First-principles data

Compound; Symmetry; System; Method; Remark; Result
Ge10Si5C; #6; Al_Ge defect (site 3 of 10), substituted fraction x = 1/20; PBEsol; -; substitution energy 0.01 eV
W3MoS6Se2; #187; V_W^0 defect (next to 3 S and 3 Se), 36-site supercell; r2SCAN+rVV10; -; "mean outward relaxation of the nearest neighbours around the defect 0.000 Å; maximum host-atom displacement 0.153 Å"
Ru-Fe-Co-Ga compound RuFeCoGa; #216; Zn_Co defect, x_Zn = 25%; PBEsol+DMFT; -; "largest local d moment surviving at long times in the paramagnet 2.572 μ_B; largest instantaneous d-shell magnetic moment 2.786 μ_B"
sodium cobalt nickel oxide (NaCoNi2O6); #12; (100) surface, 9.3 Å slab; PBEsol; doubtful: the gap is so narrow that the bands may be crossed or inverted; theoretical energy band gap 0.11 eV
LaCdInGaAl4; #99; -; BEEF-vdW; -; E_form -0.08 eV/atom
WSiGe; #153; -; SCAN; -; volume per atom 14.0 Å3/atom
MgHN; #40; (110) surface, 5.3 Å slab; mBEEF; -; valence band maximum below the vacuum level 4.78 eV
palladium indium antimonide (Pd3In2Sb); #63; (100) surface, 12.2 Å slab; SOGGA; -; electronic density of states near the Fermi level (within about 0.2 eV) 0.511 states/eV per atom
Pb4STeSe2; #11; -; PET-OMAD-S (machine-learned potential); -; "G_Hill 22.40 GPa; aggregate Young's modulus Y (VRH) 58.00 GPa; highest Γ-point phonon frequency of the simulation cell 184.3 cm^-1; excess enthalpy over a mechanical mixture of R-3m Pb4SSe3 and R-3m Pb4STe3 5.157 meV atom⁻¹; Voigt-Reuss-Hill Poisson ratio ν_VRH 0.294; vL (polycrystal) 3.057 km s⁻¹"
Ba-Sr-Pt compound BaSrPt; #216; Au_Pt defect, substituted fraction x = 1/8; PBEsol; doubtful; substitution energy 0.36 eV
zirconium iron silicide (Zr6FeSi2); #157; In_Si defect, substituted fraction x = 1/6; PET-OMat-S (machine-learned potential); -; substitution energy 1.54 eV
ZnMoF6; -; Fe substituting for Mo in a sheet, 1 in 4; r2SCAN; -; "theoretical maximum gap around the Fermi energy 0.844 eV; theoretical HOMO-LUMO energy gap ΔEHL 0.000 eV"
vanadium rhodium antimonide (VRhSb); #216; -; LDA; -; magnetization M 0.33 μ_B/atom
Y-Ag compound YAg8; #139; (110) surface, 12.4 Å slab; r2SCAN; -; "⟨dNN⟩ 2.901 Å; slab thickness d between the centres of the outermost atoms 10.61 Å; smallest interatomic separation 2.872 Å"
Ca-Cd compound CaCd2; #194; (10-10) surface, 15.4 Å slab; PBEsol; -; electronic density of states near the Fermi level (within about 0.2 eV) 0.547 states/eV per atom
V-Ru compound V3Ru5; #55; Fe_V defect (8-fold site), substituted fraction x = 1/12; r2SCAN+rVV10; doubtful: it includes the strain energy of another functional's geometry; substitution energy 1.17 eV
V-Rh compound V7Rh; #229; Pt_Rh defect, substituted fraction x = 1/4; r2SCAN; -; electronic density of states near the Fermi level (within about 0.4 eV) 1.168 states/eV per atom
Ni-Al compound NiAl2; #71; (100) surface, 7.8 Å slab; vdW-DF-cx; -; electronic density of states near the Fermi level (within about 0.2 eV) 0.323 states/eV per atom
zirconium titanium nitride (Zr3TiN4); #139; C_N defect (next to 1 Ti and 5 Zr), substituted fraction x = 1/16; PBEsol; -; substitution energy 1.78 eV
Hf-Mn compound HfMn; #227; Y_Hf defect, substituted fraction x = 1/12; r2SCAN; doubtful: two programs disagree under PBEsol; "electronic density of states near the Fermi level (within about 0.4 eV) 0.859 states/eV per atom; highest spin magnetic moment among all atomic sites 3.467 μ_B"
yttrium copper arsenide (YCu2As2); #164; (11-20) surface, 8.1 Å slab; HSE06; -; electronic density of states near the Fermi level (within about 0.2 eV) 0.364 states/eV per atom
BaCdOSe; P63mc; -; r2SCAN; -; "lattice constant a 4.308 Å; unit-cell edge length c 12.67 Å"
lithium bismuth oxide (Li3BiO4); #69; -; HSE06; -; "strong-absorption onset (α = 10 μm⁻¹) 3.117 eV; power reflection coefficient at 589 nm 14.46 %; index of refraction at 589 nm 2.227; k (589 nm) 0.000; index of refraction at 193 nm 1.920; k (193 nm) 0.883"
GeSi3; #25; V_Si^0 defect (next to 2 Ge and 2 Si), germanium-rich, 32 atoms/cell; r2SCAN; -; defect formation enthalpy ΔHf 3.48 eV